DFT results

Within r2SCAN meta-GGA, Sr2Pt3Cu [R-3m, No. 166] is found to have an ε″ (interband, 3 eV) of 9.4 and an ε″ (interband, 5 eV) of 5.4.
Within r2SCAN meta-GGA, SrSc4 [I4/mmm] is found to have an average QTAIM charge of Sr of 0.91 e.